We ran r2SCAN+rVV10 with HSE06 band edges on monolayer WSSe (Se side down) on Al(110) (remark: this method failed a lab check: a barrier's change between two contacts, against spectra) and found that its barrier height ΦBn is 0.621 eV and its barrier height ΦBp is 1.31 eV.

We ran r2SCAN+rVV10 with HSE06 band edges on the P6_3/mmc MnAs(10-10)/I4/mmm La2O2Te(101) contact (remark: this method failed a lab check: a barrier's change between two metals on one substrate) and found that its barrier height ΦBn is 2.60 eV and its barrier height ΦBp is 0.0142 eV.

When the P6/mmm VB2(10-11)/P-3m1 CaMg2Sb2(0001) contact is calculated with r2SCAN+rVV10 with HSE06 band edges (remark: this method failed a lab check: a barrier's change between two metals on one substrate), the barrier height ΦBn is 0.675 eV and the barrier height ΦBp is 0.499 eV.

We ran r2SCAN+rVV10 with HSE06 band edges on ML PtS2 on a ZrSiSe electrode (remark: this method failed a lab check: a barrier's change between two contacts, against spectra) and found that its barrier height ΦBn is 0.787 eV and its barrier height ΦBp is 1.86 eV.

We ran r2SCAN+rVV10 with HSE06 band edges on Rh(111) on YF3(010) (β-YF3 structure) and found that its barrier height ΦBn is 3.93 eV.

We ran r2SCAN+rVV10 with HSE06 band edges on the I4_1/amd Sn(110)/I-42d CuInS2(101) contact (remark: this method failed a lab check: a barrier's change between two metals on one substrate) and found that its barrier height ΦBn is 0.433 eV and its barrier height ΦBp is 0.756 eV.

When the Cmcm ScGe2(021)/Pnma LaYO3(100) contact is calculated with r2SCAN+rVV10 with HSE06 band edges (remark: this method failed a lab check: a barrier's change between two metals on one substrate), the barrier height ΦBn is 3.40 eV and the barrier height ΦBp is 2.96 eV.

When Ni(111)/SnO2(110) is calculated with r2SCAN+rVV10 with HSE06 band edges, the barrier height ΦBn is 0.00330 eV.